DFT results

r2SCAN molecular dynamics run on hafnium oxide, PKA on the O sublattice, m-phase (baddeleyite), a < b < c, β = 99°, 3 hafnium neighbours, supercell of 192 atoms at 0 K, launched along [1 -0.98 0.34], 17° from pointing at a bonded neighbour, closest approach of the path line 0.6 Å to the Hf atom 2.0 Å ahead, single 42.8 eV recoil event (remark: the pseudopotentials are a few % off in the closest collision) finished: E_pot(t = 2.48 fs) − E_pot(perfect crystal) = 5.85 eV, E_pot(t = 4 fs) − E_pot(perfect crystal) = 21.09 eV, E_pot(t = 5.71 fs) − E_pot(perfect crystal) = 31.69 eV, E_pot(t = 8.58 fs) − E_pot(perfect crystal) = 7.75 eV, E_pot(t = 12.23 fs) − E_pot(perfect crystal) = 6.11 eV, E_pot(t = 18.44 fs) − E_pot(perfect crystal) = 11.49 eV
RPBE on r2SCAN geometries run on IGZO, PKA on the O sublattice, layered, Ga/Zn-ordered, axes b < a < c, PKA bonded to 1 Ga and 3 In, 182-atom supercell, 0 K, recoil ~3° off [100], 62° from the closest bond direction, impact parameter 0.9 Å to the In atom 3.9 Å ahead, single trajectory, recoil energy 14.3 eV (remark: not checked against measurements; may be off, as a trajectory didn't conserve energy well; may depend on the k-points and the cell's size) finished: trajectory maximum of E_pot − E_pot(perfect crystal) = 10.64 eV
PBEsol on r2SCAN geometries run on Si2N2O, recoiling N atom, sinoite structure, axes c < b < a, bonded to 3 Si, 200-atom cell at 0 K, kicked about 3° off [-100], 76° from pointing at a bonded neighbour, on a line that passes 0.2 Å from the N atom 3.9 Å ahead, one trajectory after a recoil of 18.8 eV (remark: not checked against measurements) finished: trajectory maximum of E_pot − E_pot(perfect crystal) = 15.32 eV
RPBE on r2SCAN geometries run on GaSb (F-43m), recoiling Ga atom, bonded to 4 Sb, 144-atom cell at 0 K, kicked along [-1 1 0.2], 43° from pointing at a bonded neighbour, on a line that passes 0.6 Å from the Ga atom 4.3 Å ahead, one trajectory after a recoil of 7.57 eV (remark: not checked against measurements) finished: trajectory maximum of E_pot − E_pot(perfect crystal) = 5.70 eV
r2SCAN run on gallium nitride (P63mc, No. 186), PKA on the Ga sublattice, wurtzite, PKA bonded to 4 N, 192-atom supercell at 0 K, recoil along [0.78 0.11 -0.89 -1], 52° from the nearest bond direction, impact parameter 1.1 Å to the Ga atom 4.4 Å ahead, single trajectory at 29.7 eV recoil energy (remark: not checked against measurements) finished: trajectory maximum of E_pot − E_pot(perfect crystal) = 23.37 eV
RPBE on r2SCAN geometries run on boron nitride (F-43m, No. 216), PKA on the B sublattice, E_recoil = 74 eV, single run, T = 0 K, N = 184 atoms, CN = 4 (N), PKA direction [0.34 0.92 -1], 49° off the PKA→N bond vector, impact parameter b = 0.6 Å to B 2.5 Å ahead (remark: not checked against measurements) finished: trajectory maximum of E_pot − E_pot(perfect crystal) = 54.14 eV
HSE06 on r2SCAN geometries run on molybdenum disulfide, PKA on the Mo sublattice, 2H stacking, CN = 6 (S), N = 150 atoms, T = 0 K, lattice from r2SCAN+rVV10, recoil tilted ~3° from [0001], 48° from the vector to a bonded atom, impact parameter b = 0.2 Å for the S 4.7 Å downrange, E_PKA = 15.7 eV, single run (remark: not checked against measurements) finished: trajectory maximum of E_pot − E_pot(perfect crystal) = 13.05 eV
RPBE on r2SCAN geometries run on InGaAs2, PKA on the As sublattice, CuAu-ordered ZB, first shell 2 Ga and 2 In, 144 atoms per supercell, 0 K, recoil direction roughly 3° from [111], 70° off the closest bond, b = 2.2 Å from the As atom 3.3 Å downstream, single run, E_R = 9.95 eV (remark: not checked against measurements) finished: trajectory maximum of E_pot − E_pot(perfect crystal) = 7.40 eV
HSE06 on r2SCAN geometries run on GaP (F-43m), recoiling Ga atom, bonded to 4 P, 144-atom cell at 0 K, kicked along [-1 -0.72 0.65], 11° from pointing at a bonded neighbour, on a line that passes 0.5 Å from the P atom 2.3 Å ahead, one trajectory after a recoil of 17.2 eV (remark: not checked against measurements) finished: trajectory maximum of E_pot − E_pot(perfect crystal) = 15.15 eV
r2SCAN molecular dynamics run on tungsten diselenide, PKA on the W sublattice, 2H polytype (6 Se neighbours), 150-atom box at 0 K on the r2SCAN+rVV10 lattice, knock-on velocity parallel to [1 -0.71 -0.29 -0.73], 24° from head-on at a bonded neighbour, clearing the Se atom 2.3 Å ahead by 1.0 Å, single 27.1 eV knock-on run finished: E_pot(t = 95.34 fs) − E_pot(perfect crystal) = 19.72 eV, E_pot(t = 140.98 fs) − E_pot(perfect crystal) = 20.00 eV, E_pot(t = 209.9 fs) − E_pot(perfect crystal) = 18.20 eV, E_pot(t = 317.77 fs) − E_pot(perfect crystal) = 17.79 eV, E_pot(t = 469.7 fs) − E_pot(perfect crystal) = 16.15 eV, E_pot(t = 709.7 fs) − E_pot(perfect crystal) = 15.38 eV
r2SCAN molecular dynamics run on aluminum arsenide (F-43m, No. 216), PKA on the As sublattice, E_recoil = 46.9 eV, single run, T = 0 K, N = 144 atoms, CN = 4 (Al), PKA direction [-0.08 -1 -0.75], 33° off the PKA→Al bond vector, impact parameter b = 0.6 Å to As 4.0 Å ahead finished: E_pot(t = 675.47 fs) − E_pot(perfect crystal) = 24.54 eV, E_pot(t = 1011.42 fs) − E_pot(perfect crystal) = 19.89 eV, E_pot(t = 1517.87 fs) − E_pot(perfect crystal) = 16.62 eV
r2SCAN molecular dynamics run on tungsten disulfide, PKA on the S sublattice, 2H polytype (3 W neighbours), 150-atom box at 0 K on the r2SCAN+rVV10 lattice, knock-on velocity parallel to [-0.18 -0.82 1 0.12], 50° from head-on at a bonded neighbour, clearing the W atom 3.9 Å ahead by 0.8 Å, single 11.9 eV knock-on run finished: E_pot(t = 42.22 fs) − E_pot(perfect crystal) = 8.87 eV, E_pot(t = 60.51 fs) − E_pot(perfect crystal) = 10.15 eV, E_pot(t = 92.26 fs) − E_pot(perfect crystal) = 9.45 eV, E_pot(t = 133.67 fs) − E_pot(perfect crystal) = 9.43 eV, E_pot(t = 199.03 fs) − E_pot(perfect crystal) = 10.03 eV, E_pot(t = 294.58 fs) − E_pot(perfect crystal) = 9.33 eV